| crystal | case | method | remark | solute binding energy relative to a substitutional site in bulk Mo, negative if bound [eV] |
|---|---|---|---|---|
| Zr solute at the Σ9(114)[1-10] STGB in bcc Mo | substituting on the most compressed Mo site, one solute atom per 0.84 nm² | r²SCAN | this method missed its lab check | 0.81 |